When the reaction BH3(g) → BH2* + H* (dissociative adsorption) at the two atoms of one dimer (bare Ge and bare Ge) on otherwise Cl-covered Ge(001)-2×1 (2.56 nm² cell) is calculated with RPBE//r2SCAN+rVV10 (remark: r2SCAN+rVV10 missed its lab check on barriers), the activation energy from the adsorbed state is 0.18 eV and the transition state energy with respect to the isolated reactants is -0.60 eV.

When the (103) surface of Al₃Ta in I4/mmm, tetragonal (outer planes as cut: Al/Al/Al/Ta at depths of 0.0/0.6/1.1/1.7 Å, axes: 3.8 × 3.8 × 8.6 Å) is calculated with RPBE//rev-vdW-DF2 (remark: not checked against measurements), the E_surf (at mid-range chemical potentials) is 1.5 J m-2.